DFT results

| Compound | Symmetry | Case | Method | Remark | Result |
|---|---|---|---|---|---|
| Sc3CuZnCd2Si2 | Amm2 | - | PBEsol | - | reflectance at 589 nm 55.44 %; refractive index at 589 nm 3.764; extinction coefficient at 589 nm 3.331; refractive index at 193 nm 1.051; extinction coefficient at 193 nm 2.325 |
| rhombohedral Ti₂W₃ | R3̄m | (0001) surface plane, 4.6 Å thick | r2SCAN | - | work function 3.5 eV |
| monoclinic Cs₂BaZn₂S₄ | C2/m | - | optB88-vdW | - | volume 30 Å³/atom |
| tetragonal La-438 | I4/mmm | Li substituting for Ni (Li_Ni) (site 1 of 2), on 1 of 6 sublattice sites | r²SCAN+rVV10 | - | density of states within about 0.4 eV of the Fermi level 0.077 states/eV per atom; spin polarisation near the Fermi level 40.66 %; net spin moment of the cell 2.998 μB; largest spin moment on one atom 0.818 μB |
| tetragonal BaLaNiRuO₆ | I4̄ | (100) surface plane, 11.1 Å thick | HSE06 | - | largest spin moment on one atom 1.833 μB |
| tetragonal LaMnNP | P4/nmm | Y substituting for La (Y_La), on 1 of 8 sublattice sites | HISS | doubtful: the cell isn't fully relaxed | density of states within about 0.4 eV of the Fermi level 0.104 states/eV per atom; spin polarisation near the Fermi level -14.16 %; net spin moment of the cell 15.95 μB; largest spin moment on one atom 2.515 μB |
| Ru2Co2NiAl5 | - | (11-20) film, about 8 Å thick (on the ordered crystal's own axes), with Si for the outermost Al | PBEsol | - | density of states within about 0.2 eV of the Fermi level 0.550 states/eV per atom; spin polarisation near the Fermi level -2.16 % |
| Ir2In3 | P-3m1 | (0001) surface, 16.5 Å film | r2SCAN | - | surface energy 1.1 J/m2 |
| In2Ga6AsPBi6 | Imm2 | - | HSE06 | - | calculated band gap 0.0 eV |
| monoclinic Pd₅Ag₂CuAuSn₃ | Cm | - | PBEsol | - | volume 16 Å³/atom |
| Al8As3Sb5 | Pm | P substituting for Sb (site 2 of 4), 1 in 20 | PBEsol | doubtful: the cell isn't fully relaxed | substitution energy -0.7 eV |
| orthorhombic Sc₂Ru₃Al | Cmmm | (010) surface plane, 13.1 Å thick | vdW-DF3-opt2 | - | surface energy 2.1 J/m2 |
| orthorhombic Rb₂TlBr₃ | Immm | (001) surface plane, 21.5 Å thick | r2SCAN | - | electron affinity 1.0 eV |
| orthorhombic KPdH | Cmcm | (100) surface plane, 10.9 Å thick | HSE06 | - | calculated band gap 1.6 eV |
| sodium titanium disulfide | - | (112̄0) slab, about 10 Å thick, with silver in place of the outermost sodium | r2SCAN | - | density of states within about 0.2 eV of the Fermi level 0.504 states/eV per atom |
| trigonal CaScCu₂Ga₂ | P3̄m1 | - | PBEsol | - | volume 18 Å³/atom |